Simulation summary

| crystal | space group | theory | remark | calculated least direct gap [eV] |
|---|---|---|---|---|
| DyI3 (dysprosium iodide) | C2/m, #12 | DFT-HSE06 | 4f levels left out | 3.49 |